{"formula": "Zr2Ti2CrN5", "sg": "I4mm", "case": "point defect v_Zr^{0} (site 2 of 2), 50 atoms/cell", "xc": "HLE17", "remark": "not the ground state; doubtful", "N(E) within ~0.4 eV of E_F [states/eV per atom]": 0.310, "DOS spin polarization near E_F [%]": 3.58, "net μ_spin per cell [μB]": 16.93, "maximum local spin moment [μB]": 3.406}
{"formula": "Rh3Pd", "sg": "P4/mmm", "xc": "r²SCAN", "N(E) within ~0.4 eV of E_F [states/eV per atom]": 1.427}
{"formula": "Zr3Pt2AuAl3", "sg": "P31m", "case": "point defect v_Au^{0}, 54 atoms/cell", "xc": "HSE", "N(E) within ~0.4 eV of E_F [states/eV per atom]": 0.438}
{"formula": "GaAl3N2Sb2", "sg": "Cmm2", "case": "point defect S_Sb, 1/8 substitution", "xc": "LDA", "N(E) within ~0.4 eV of E_F [states/eV per atom]": 0.233}
{"formula": "corundum-type titanium(III) oxide", "sg": "R-3c", "case": "point defect Re_Ti, 1/16 substitution", "xc": "PBEsol+U", "N(E) within ~0.4 eV of E_F [states/eV per atom]": 0.378}
{"formula": "MgV2Ga4", "sg": "I4/mmm", "case": "point defect Va_Mg^{0}, 28 atoms/cell", "xc": "r²SCAN+SOC", "N(E) within ~0.4 eV of E_F [states/eV per atom]": 0.503}
{"formula": "MnFe5Co6", "sg": "Immm", "case": "neutral Mn-on-Co antisite (next to 6 Fe and 2 Mn), 24-atom cell", "xc": "r²SCAN+rVV10", "N(E) within ~0.4 eV of E_F [states/eV per atom]": 0.340, "DOS spin polarization near E_F [%]": -18.11, "net μ_spin per cell [μB]": 58.12, "maximum local spin moment [μB]": 3.408}
{"formula": "Zr3Nb5C4N4", "sg": "P1", "xc": "r²SCAN", "N(E) within ~0.4 eV of E_F [states/eV per atom]": 0.304}
{"formula": "hcp cadmium", "xc": "LDA", "N(E) within ~0.4 eV of E_F [states/eV per atom]": 0.276}
{"formula": "Pd8Te7Cl", "sg": "Pmm2", "case": "pair arrangement: intermediate", "xc": "HSE", "N(E) within ~0.4 eV of E_F [states/eV per atom]": 0.443}
{"formula": "Hf3Co2Au3", "sg": "P-62m", "case": "point defect Li_Au, 1/9 substitution", "xc": "HSE", "N(E) within ~0.4 eV of E_F [states/eV per atom]": 0.399}
{"formula": "La3AgAl3Ge2", "sg": "P31m", "xc": "r²SCAN+D3(BJ)-ATM+SOC", "N(E) within ~0.4 eV of E_F [states/eV per atom]": 0.429}
{"formula": "YHfNi2Al4", "sg": "Amm2", "case": "point defect v_Y^{0}, 32 atoms/cell", "xc": "r²SCAN+rVV10", "N(E) within ~0.4 eV of E_F [states/eV per atom]": 0.422}
{"formula": "NbW3S6Se2", "sg": "P3m1", "case": "point defect P_Se (site 2 of 2), 1/8 substitution", "xc": "GFN1-xTB (tight binding)", "N(E) within ~0.4 eV of E_F [states/eV per atom]": 0.382}
{"formula": "Ga2AlN2P", "sg": "P6_3mc", "case": "point defect C_P, 1/6 substitution", "xc": "r²SCAN+SOC", "N(E) within ~0.4 eV of E_F [states/eV per atom]": 0.056}
{"formula": "SrPdZnGa2", "sg": "I-4m2", "case": "point defect Zn_Pd^{0}, 25 atoms/cell", "xc": "r²SCAN+D3(BJ)", "N(E) within ~0.4 eV of E_F [states/eV per atom]": 0.427}
{"formula": "dicobalt boride (Co2B)", "sg": "I4/mcm", "case": "point defect N_B, 1/8 substitution", "xc": "r²SCAN+rVV10", "N(E) within ~0.4 eV of E_F [states/eV per atom]": 0.678, "DOS spin polarization near E_F [%]": -56.36, "net μ_spin per cell [μB]": 21.24, "maximum local spin moment [μB]": 1.548}
{"formula": "LaY2Pd9", "sg": "P4/mmm", "xc": "OFR2", "N(E) within ~0.4 eV of E_F [states/eV per atom]": 0.514}
{"formula": "Mg2Au3Cu", "sg": "Cmmm", "xc": "r²SCAN", "remark": "doubtful", "N(E) within ~0.4 eV of E_F [states/eV per atom]": 0.255}
{"formula": "ZrMnFeP2", "sg": "I-4m2", "xc": "GGA-PBEsol", "N(E) within ~0.4 eV of E_F [states/eV per atom]": 0.661}
{"formula": "Ba2WInO6", "sg": "Fm-3m", "case": "point defect v_O^{0}, 30 atoms/cell", "xc": "r²SCAN+D3(BJ)-ATM", "N(E) within ~0.4 eV of E_F [states/eV per atom]": 0.468}
{"formula": "Ti3Nb2Ge3", "sg": "P63/mcm", "xc": "r²SCAN", "N(E) within ~0.4 eV of E_F [states/eV per atom]": 0.672}
{"formula": "ZrTaV2Ge2", "sg": "P4mm", "xc": "mBEEF", "N(E) within ~0.4 eV of E_F [states/eV per atom]": 0.456}
{"formula": "ThRh2B2C", "sg": "I4/mmm", "xc": "GGA-PBEsol", "N(E) within ~0.4 eV of E_F [states/eV per atom]": 0.230}